formula & space group & system & functional & remark & result \\
\hline
single Cl atom inserted into amorphous TaN & - & without quantum tunnelling, averaged across cells & PBEsol + harmonic transition-state theory on rescaled r2SCAN geometries and vibrations & not checked against measurements; an unconverged hop may be higher; a most stable site has a host atom moved to another place, and a lower one may have been missed; the glass itself settled at a site, which makes this unsure; the glass itself settled at a saddle, which makes this unsure; mostly host atoms move at a saddle, so the prefactor is poor; leaves out a cell with no converged saddle; for H in metallic glasses such barriers are mostly above the measured ones; a learned potential made the glass; may be off by several orders of magnitude & log10 diffusivity (m²/s, 25 °C) -83.0; log10 diffusivity (m²/s, 100 °C) -67.7; log10 diffusivity (m²/s, 400 °C) -40.6 \\
trigonal W$_{2}$C & P$\bar{3}$1m & H hopping between interstitial positions, without tunneling correction, fastest direction, parallel to the (001) plane & r2SCAN+rVV10 + harmonic transition-state theory on rescaled r2SCAN geometries and vibrations & not checked against measurements; most of the impurity would be trapped at vacancies, so a measured diffusivity would be lower; reaching this path from the most stable site may cost more & log₁₀ D (D in m²/s) at 100 °C -12.5; log₁₀ D (D in m²/s) at 400 °C -10.0; log₁₀ D (D in m²/s) at 800 °C -8.9; diffusion activation energy Q (from the slope of the Arrhenius plot at 400 °C) 0.40 eV; log₁₀[D₀/(m² s⁻¹)] at 400 °C -7.0 \\